1. TiCl4 adsorbed on the clean Mo(110) surface, molecular adsorption, coverage 0.89 nm⁻²: vdW-DF2 (remark: partly dissociated, with a bond stretched by over 18%; at best metastable, as a reacted form is lower in r2SCAN+rVV10) shortest adsorbate–surface Ti–Mo distance 2.65 angstrom